Calculated properties

When Sc₂(SeO₃)₂(SeO₄) (space group #14) is calculated with DFT-HSE06, the calculated band gap Eg is 5.68 eV.

We ran DFT-HSE06 on Cs2GeF6 (space group Fm-3m) and found that its calculated band gap Eg is 8.63 eV.

When Li₂ZnSiTe₄ (space group #121) is calculated with G0W0 with spin-orbit coupling, the calculated band gap Eg is 2.10 eV.

We ran DFT-HSE06 on β-SrGe(PO₄)₂ and found that its calculated band gap Eg is 6.46 eV.

We ran DFT-HSE06 on Cu2Al2TeS3 (space group C2) and found that its calculated band gap Eg is 2.38 eV.

We ran DFT-HSE06 on chalcopyrite BeGeAs₂ and found that its calculated band gap Eg is 1.30 eV.

We ran DD-RSH-CAM on Li2C6N9H2Cl (space group P1) and found that its calculated band gap Eg is 5.11 eV.

When ZnMoTeO₆ (space group #18) is calculated with DFT-HSE06, the calculated band gap Eg is 4.13 eV.